{"formula": "MgCO3", "sg": "P321", "case": "+2% uniaxial strain along [0001], other dimensions held", "xc": "G0W0+BSE", "binding energy of the lowest direct exciton [eV]": 3.114, "energy of the lowest bright exciton [eV]": 7.125, "refractive index at 589 nm with excitons": 1.643, "observed": "unstrained MgCO3 (trigonal): refractive index 1.51 (at 589 nm, lower of two listed values)"}
{"formula": "TiAuZnSi", "sg": "Pmmm", "xc": "r2SCAN+SOC", "density of states within about 0.2 eV of the Fermi level [states/eV per atom]": 0.382, "mean Fermi velocity [10⁵ m/s]": 5.193}
{"formula": "Zn3Al", "sg": "C2/m", "case": "-1% biaxial strain in the (010) plane", "xc": "optB88-vdW", "remark": "doubtful: the k-mesh, or the interpolation on it, may be too coarse", "volume [Å³/atom]": 15.2}
{"formula": "ordered GaAs0.8Sb0.2", "sg": "R3m", "xc": "GFN1-xTB (tight binding)", "volume [Å³/atom]": 25.1}
{"formula": "SnGeSi6", "sg": "R3m", "xc": "r²SCAN", "remark": "without LO-TO splitting", "highest zone-center phonon frequency [cm-1]": 482}
{"formula": "VS2", "sg": "R-3m", "xc": "HSE06+D3(BJ)", "net magnetic moment [μB/atom]": 0.33}
{"formula": "Sn5GeSi3C", "sg": "Cm", "case": "at 1.5 GPa", "xc": "PET-MAD-S 1.6 (machine-learned potential)", "remark": "without LO-TO splitting", "highest zone-center phonon frequency [cm-1]": 572}
{"formula": "H2Ba2SOI2", "sg": "Cm", "xc": "r2SCAN+rVV10", "mean electron effective mass [m_e]": 0.79}
{"formula": "Sr2AgGa3", "sg": "Pmm2", "xc": "r²SCAN", "volume [Å³/atom]": 26.0}
{"formula": "Y3In", "sg": "P4/mmm", "xc": "LDA", "density of states within about 0.2 eV of the Fermi level [states/eV per atom]": 1.180, "mean Fermi velocity [10⁵ m/s]": 2.302}
{"formula": "MgHf2C", "sg": "P63/mmc", "xc": "r²SCAN", "volume [Å³/atom]": 18.2}
{"formula": "Ag6AsPS8", "sg": "Pm", "case": "-0.8% uniaxial strain along [100]", "xc": "vdW-DF-cx", "calculated smallest direct gap [eV]": 0.778}
{"formula": "In7Zn2", "sg": "P-31m", "xc": "PET-OMat-S (machine-learned potential)", "remark": "without LO-TO splitting", "highest zone-center phonon frequency [cm-1]": 128}
{"formula": "ScAlRh2", "sg": "Fm-3m", "case": "on the lattice of ScZrRh2", "xc": "GGA-PBEsol", "density of states within about 0.2 eV of the Fermi level [states/eV per atom]": 0.250, "mean Fermi velocity [10⁵ m/s]": 3.962}
{"formula": "ZnAl2HfN4", "sg": "I-42m", "xc": "PET-MAD-S 1.6 (machine-learned potential)", "formation energy [eV/atom]": -1.34}
{"formula": "CdWN2", "sg": "P63mc", "xc": "r²SCAN", "lowest optical phonon at the zone centre (negative if imaginary) [cm⁻¹]": 32.47}
{"formula": "ordered BaSrTiTe3.5Se0.5", "sg": "P1", "xc": "PET-OMat-S (machine-learned potential)", "shear modulus (Hill average) [GPa]": 9.94, "Young's modulus (Hill average) [GPa]": 25.74, "highest zone-centre vibration of the computed cell [cm⁻¹]": 324.2, "Poisson's ratio (Hill average)": 0.295, "longitudinal speed of sound in a polycrystal [km/s]": 2.648, "transverse speed of sound in a polycrystal [km/s]": 1.428}
{"formula": "Fr2MnCdBrCl5", "sg": "Cm", "xc": "SCAN+rVV10", "remark": "doubtful: it includes the strain energy of another functional's geometry", "formation energy [eV/atom]": -1.82}
{"formula": "ordered Ba0.5Ca0.5InN", "sg": "Imma", "case": "on the lattice of BaSrIn2N2", "xc": "HSE", "calculated band gap [eV]": 0.00}
{"formula": "La8Se3S9", "sg": "Pm", "xc": "MACE-MPA-0+D3(BJ) (machine-learned potential)", "shear modulus (Hill average) [GPa]": 34.70, "Young's modulus (Hill average) [GPa]": 89.83, "highest zone-centre vibration of the computed cell [cm⁻¹]": 287.9, "energy of mixing from La2S3 and La2Se3 in the Pnma structure [meV/atom]": 1.248, "Poisson's ratio (Hill average)": 0.294, "longitudinal speed of sound in a polycrystal [km/s]": 4.678}
{"formula": "Fe4Ga3", "sg": "I4/mmm", "case": "on the lattice of Fe4Al3", "xc": "r²SCAN", "net magnetic moment [μB/atom]": 1.39}
{"formula": "ordered In0.8Al0.2P0.6Sb0.4", "sg": "Imm2", "case": "at 8 GPa", "xc": "r²SCAN", "volume [Å³/atom]": 25.3}
{"formula": "HfTiAl6", "sg": "P4/mmm", "xc": "AM05", "density of states within about 0.2 eV of the Fermi level [states/eV per atom]": 0.550}
{"formula": "trigonal silver dicyanamide (AgC2N3)", "xc": "HSE06+BSE", "binding energy of the lowest direct exciton [eV]": 0.679, "energy of the lowest bright exciton [eV]": 3.892, "refractive index at 589 nm with excitons": 2.105}
{"formula": "ScCuS2", "sg": "P-421m", "xc": "GAM", "remark": "doubtful", "static dielectric constant": 34.4}
{"formula": "BaLaAuGa", "sg": "F-43m", "xc": "LDA", "density of states within about 0.2 eV of the Fermi level [states/eV per atom]": 0.694, "mean Fermi velocity [10⁵ m/s]": 5.117}
{"formula": "FeCl4", "sg": "Cmmm", "xc": "HSE", "calculated band gap [eV]": 0.84}
{"formula": "Al5InAs6", "sg": "P-31m", "case": "-2% uniaxial strain along [1-100]", "xc": "r²SCAN", "volume [Å³/atom]": 18.9}
{"formula": "TaTiMn4", "sg": "F-43m", "xc": "PET-OMat-S (machine-learned potential)", "longitudinal speed of sound in a polycrystal [km/s]": 5.210, "transverse speed of sound in a polycrystal [km/s]": 2.405, "elastic Debye temperature [K]": 344.1}
{"formula": "In2Al2P3N", "sg": "Pmm2", "xc": "SCAN", "calculated band gap [eV]": 0.87}
{"formula": "MgAlInSe4", "sg": "Imma", "xc": "r²SCAN", "density [g/cm³]": 4.743, "mean distance to the nearest neighbour [Å]": 2.594, "lattice constant a [Å]": 7.736, "lattice constant b [Å]": 7.865, "lattice constant c [Å]": 11.09, "mean distance from Al to its 6 nearest neighbours [Å]": 2.597}
{"formula": "K4H2ClBr", "sg": "P2/m", "case": "+3% biaxial strain in the (001) plane, other dimensions held", "xc": "PBEsol+D3", "calculated smallest direct gap [eV]": 3.641}